{"formula": "tetragonal PbGe", "sg": "#119", "xc": "PBEsol", "DOS near EF (about ±0.2 eV) [states/eV per atom]": 0.547, "average electron speed at the Fermi level [10⁵ m/s]": 11.27}
{"formula": "cubic Pt₃Sb₂Se₂", "sg": "#199", "xc": "RPBE", "DOS near EF (about ±0.4 eV) [states/eV per atom]": 0.301}
{"formula": "trigonal SnSi₁₁", "sg": "#156", "xc": "GFN1-xTB (tight binding)", "remark": "without LO-TO splitting", "highest optical phonon frequency at Γ [cm-1]": 466}
{"formula": "cubic Si₅Ge₃", "sg": "#215", "case": "+2.4% biaxial strain in the (111) plane, other dimensions held", "xc": "GFN1-xTB (tight binding)", "E(ε) − E(0) [meV atom⁻¹]": 14.27, "half-trace of the in-plane stress tensor (compression negative) [GPa]": 3.852}